Simulation summary

According to GGA-PBE, Zr2CN (R-3m) (+1.5% biaxial strain in the (0001) plane, other dimensions held) has an average nearest-neighbor distance of 2.347 angstrom, a shortest center-to-vertex distance in the Zr coordination polyhedron of 2.343 angstrom and a maximum distance from Zr to its first-shell neighbors of 2.360 angstrom.
According to LDA, ordered Sn$_{0.25}$Si$_{0.75}$ (R$\bar{3}$m) (lattice parameters set to GeSi$_{3}$ values) has an average nearest-neighbor distance of 2.327 angstrom and an average distance from the Sn site to its 4 nearest neighbors of 2.480 angstrom.
According to GGA-PBEsol, O2 Zr1 (P4$_{2}$/nmc) (biaxially strained by +2% in the (110) plane, cell otherwise fixed) has an average nearest-neighbor distance of 2.078 angstrom, a shortest center-to-vertex distance in the Zr coordination polyhedron of 2.078 angstrom and a maximum distance from Zr to its first-shell neighbors of 2.078 angstrom.
According to GGA-PBEsol, Ge2 Ni3 Pd1 Si2 (Pm) (ε = +3% along [001], all other strain components zero) has an average nearest-neighbor distance of 2.340 angstrom, a shortest center-to-vertex distance in the Si coordination polyhedron of 2.306 angstrom and a maximum distance from Si to its first-shell neighbors of 2.855 angstrom.
At the GGA-PBE level, β-NaFeO2-type ZnGeN$_{2}$ (biaxially strained by +2% in the (001) plane, cell otherwise fixed) shows an average nearest-neighbor distance of 1.945 angstrom, a shortest center-to-vertex distance in the Zn coordination polyhedron of 2.085 angstrom and a maximum distance from Zn to its first-shell neighbors of 2.116 angstrom.
At the GGA-PBE level, Sc2GeSiO7 (Cm) (+3% shear strain between [010] and [001]) shows an average nearest-neighbor distance of 1.765 angstrom, a shortest center-to-vertex distance in the Sc coordination polyhedron of 2.060 angstrom and a maximum distance from Sc to its first-shell neighbors of 2.254 angstrom.
According to GGA-PBEsol, ordered Mg$_{0.75}$Zn$_{0.25}$O (C2/m) (under +6.75% shear between [100] and [010]) has an average nearest-neighbor distance of 2.047 angstrom, a shortest center-to-vertex distance in the O coordination polyhedron of 2.041 angstrom and a maximum distance from O to its first-shell neighbors of 2.227 angstrom.
At the r²SCAN level, C1 N4 V5 (R$\bar{3}$m) (biaxially strained by +2% in the (11$\bar{2}$0) plane, cell otherwise fixed) shows an average nearest-neighbor distance of 2.061 angstrom, a shortest center-to-vertex distance in the N coordination polyhedron of 2.064 angstrom and a maximum distance from N to its first-shell neighbors of 2.179 angstrom.